{"formula": "rock-salt LuSe", "case": "(110) slab, 15.9 Å thick film", "xc": "PBE+D4", "remark": "doubtful: it includes the strain energy of another functional's geometry", "surface energy γ [J m⁻²]": 1.08}
{"formula": "wurtzite GaAs", "sg": "P63mc", "case": "(11-20) surface, 4.1 Å film", "xc": "DFT (PBE)", "surface energy γ [J m⁻²]": 0.41, "experimental value": "GaAs (F-43m): surface energy = 0.87 J/m² ((110) face, fracture energy, fracture experiments)"}
{"formula": "rutile GeO2", "case": "(001) slab, 10.2 Å thick film", "xc": "DFT (PBE)", "surface energy γ [J m⁻²]": 1.96}
{"formula": "CoNiCuSn", "sg": "P21/m", "case": "(010) surface, 4.3 Å film", "xc": "r2SCAN meta-GGA", "remark": "doubtful: it includes the strain energy of another functional's geometry", "surface energy γ [J m⁻²]": 1.23}
{"formula": "NiSb2", "sg": "Pnnm", "case": "(010) surface, 15.7 Å film", "xc": "r2SCAN meta-GGA", "surface energy γ [J m⁻²]": 0.84}
{"formula": "O4 Sc1 Ta1", "sg": "C2/c", "case": "(010) slab, 5.4 Å thick film", "xc": "r2SCAN meta-GGA", "surface energy γ [J m⁻²]": 1.26}
{"formula": "Cd2 Se2 Te1 Zn1", "sg": "P3m1", "case": "(11-20) slab, 8.8 Å thick film", "xc": "MACE-MPA-0 (machine-learned potential)", "surface energy γ [J m⁻²]": 0.24}
{"formula": "CoNiGe2", "sg": "Pmn21", "case": "(010) surface, 21.3 Å film", "xc": "DFT-LDA", "remark": "doubtful: it includes the strain energy of another functional's geometry", "surface energy γ [J m⁻²]": 2.65}
{"formula": "Lu1 Os2 Si2", "sg": "I4/mmm", "case": "(100) slab, 6.2 Å thick film", "xc": "PET-OMAD-S (machine-learned potential)", "surface energy γ [J m⁻²]": 2.48}
{"formula": "Bi2 Ca1", "sg": "Cmcm", "case": "(001) slab, 11.3 Å thick film", "xc": "r²SCAN+rVV10", "remark": "doubtful: it includes the strain energy of another functional's geometry", "surface energy γ [J m⁻²]": 0.71}
{"formula": "ordered Mg0.5Cd0.25Hg0.25Te", "sg": "Cm", "case": "(010) slab, 4.7 Å thick film", "xc": "DFT (PBE)", "surface energy γ [J m⁻²]": 0.19}
{"formula": "In1 Sn1", "sg": "C2/m", "case": "(010) slab, 6.8 Å thick film", "xc": "PET-OMAD-S (machine-learned potential)", "remark": "doubtful", "surface energy γ [J m⁻²]": 0.41}
{"formula": "Ga2 N1 P1", "sg": "R3m", "case": "(11-20) slab, 7.0 Å thick film", "xc": "PET-MAD-S 1.6 (machine-learned potential)", "surface energy γ [J m⁻²]": 0.58}
{"formula": "Co1 Fe1", "sg": "R-3m", "case": "(11-20) slab, 7.6 Å thick film", "xc": "DFT (PBE)", "surface energy γ [J m⁻²]": 2.34}
{"formula": "A-La2O3", "case": "(11-20) slab, 5.9 Å thick film", "xc": "r2SCAN meta-GGA", "surface energy γ [J m⁻²]": 1.20}
{"formula": "TiCrC2", "sg": "R-3m", "case": "(11-20) surface, 4.4 Å film", "xc": "r²SCAN+rVV10", "remark": "doubtful: it includes the strain energy of another functional's geometry", "surface energy γ [J m⁻²]": 3.41}
{"formula": "Si6 Ta2 Ti1", "sg": "C222", "case": "(001) slab, 13.1 Å thick film", "xc": "PET-OMAD-S (machine-learned potential)", "surface energy γ [J m⁻²]": 2.35}
{"formula": "N1 Ti2", "sg": "I41/amd", "case": "(001) slab, 6.5 Å thick film", "xc": "PET-OMat-S (machine-learned potential)", "surface energy γ [J m⁻²]": 1.83}
{"formula": "Al1 Cu2 Ti1", "sg": "P4mm", "case": "(110) slab, 8.3 Å thick film", "xc": "r2SCAN meta-GGA", "surface energy γ [J m⁻²]": 1.72}
{"formula": "lacunar spinel GaNb4Se8", "case": "(001) slab, 15.5 Å thick film", "xc": "DFT-LDA", "remark": "doubtful: it includes the strain energy of another functional's geometry", "surface energy γ [J m⁻²]": 0.55}
{"formula": "Ga2 Nb1 Sc1", "sg": "P4/mmm", "case": "(110) slab, 4.1 Å thick film", "xc": "DFT (PBE)", "remark": "doubtful: it includes the strain energy of another functional's geometry", "surface energy γ [J m⁻²]": 1.12}
{"formula": "TaNb3N4", "sg": "Imm2", "case": "(100) surface, 7.4 Å film", "xc": "r2SCAN meta-GGA", "remark": "doubtful: it includes the strain energy of another functional's geometry", "surface energy γ [J m⁻²]": 2.83}
{"formula": "ordered Sc0.5In0.5N", "sg": "R-3m", "case": "(10-10) slab, 4.7 Å thick film", "xc": "DFT (PBEsol)", "surface energy γ [J m⁻²]": 2.47}
{"formula": "Al2 Cu1 Ni1", "sg": "P4/mmm", "case": "(110) slab, 10.2 Å thick film", "xc": "WC", "remark": "doubtful: it includes the strain energy of another functional's geometry", "surface energy γ [J m⁻²]": 1.44}